Calculated properties

Ru (elemental ruthenium) (Fmm2) / GFN1-xTB (tight binding) / energy relative to the hcp structure 53.96 meV/atom
hcp zinc metal, started as Cmcm / RPA@r2SCAN / energy relative to the hcp structure 0.14 meV/atom